First-principles data

formula & space group & system & method & remark & ionization potential [eV] \\
\hline
ErSF & #129 & (101) slab, top layer S, then F, from the bulk band edges & r²SCAN & 4f levels left out & 6.7 \\
SrNbVO$_6$ & #143 & (11-20) slab, top layer O, then O and O, from the bulk band edges & r²SCAN & - & 8.0 \\
SrLaMgTaO$_6$ & #7 & (010) slab, top layer 2 O, then SrMgTaO, from the bulk band edges & HSE06 & - & 7.4 \\
(102)-oriented Pb2Cu(OH)4Cl2 surface & P4mm & Pb-terminated, with 2 O beneath, from the bulk band edges & r²SCAN+rVV10 & - & 5.3 \\
double perovskite Ca$_2$InNbO$_6$ & - & (001) slab, top layer 2 O, then InNb, from the bulk band edges & HSE06 & - & 7.3 \\
Rb$_2$UO$_2$Cl$_4$·2H$_2$O & #2 & (001) slab, top layer OH, then ClH, from the bulk band edges & HSE06 & - & 8.5 \\
Cu2HgSiSe3S & Cm & (010) surface, ending in Cu over Se, from the bulk band edges & HSE06 & - & 6.0 \\
Zn$_2$TiO$_4$ & #95 & (110) slab, top layer a half-occupied layer of Zn, then O, from the bulk band edges & HSE06 & - & 7.3 \\